Calculated properties

PET-OMat-S (machine-learned potential) run on CSi3 (P-6m2), +2.25% biaxial strain in the (0001) plane (remark: without LO-TO splitting) finished: top zone-centre optical mode = 754 1/cm
HSE06+D3(BJ) run on germanium monotelluride (GeTe) (Cmc21), on the lattice of SiTe (remark: doubtful) finished: calculated direct band gap = 0.600 eV
HSE12s run on ordered In0.5Al0.5Sb (P3m1), +1.5% biaxial strain in the (11-20) plane finished: calculated direct band gap = 0.788 eV
DFT-r2SCAN run on CsKRb2Na4Te4 (I4mm) finished: conduction-band effective mass = 0.25 m₀
DFT-PBEsol run on ZrTi2N3 (R32) (remark: without LO-TO splitting) finished: top zone-centre optical mode = 695 1/cm
r²SCAN+rVV10+SOC run on CuGaSeTe (I212121) finished: V/N = 24.2 Å3/atom
SCAN+rVV10 run on In3Al2NP4 (R3m) (remark: doubtful: it includes the strain energy of another functional's geometry) finished: formation energy = -0.41 eV per atom
DFT-PBEsol run on Sn2Ge9Si (P3m1) finished: unit-cell edge length a = 4.110 Å, c lattice constant = 20.09 Å, ρ = 5.194 g/cc, mean nearest-neighbor separation = 2.471 Å
WC run on Rb2PdCdHgCl8 (Cm) finished: formation energy = -1.26 eV per atom
r²SCAN+D3(BJ) run on Mo3WS4Se4 (P1) finished: V/N = 19.2 Å3/atom
DFT-HSE06 run on MgZrN2 (I41/amd), -3% biaxial strain in the (001) plane finished: calculated VBM–CBM gap = 1.74 eV
PET-OMAD-S (machine-learned potential) run on Rb2AuAgTe2 (C2/m) (remark: without LO-TO splitting) finished: top zone-centre optical mode = 226 1/cm
SevenNet-0 (machine-learned potential) run on Th2As2Se (P-3m1) finished: B0 = 86 GPa
DFT-PBEsol run on Cs2RbKClF3 (Pm) finished: G_Hill = 6.71 GPa, modulus of elasticity (Hill average) = 17.05 GPa, max. Γ phonon freq. (computed cell) = 210.9 1/cm, enthalpy of mixing ΔH_mix from the P2/m end members Cs2RbKF4 and Cs2RbKCl4 = 43.60 meV per atom, isotropic Poisson ratio (VRH) = 0.270, polycrystalline longitudinal sound velocity = 2.423 km/s
DFT-r2SCAN run on Al7P2As3Sb2 (R3m) (remark: without LO-TO splitting) finished: top zone-centre optical mode = 447 1/cm
WC run on Na2ZnSiS2Se2 (Fmm2), +2.4% biaxial strain in the (010) plane, other dimensions held finished: calculated direct band gap = 1.363 eV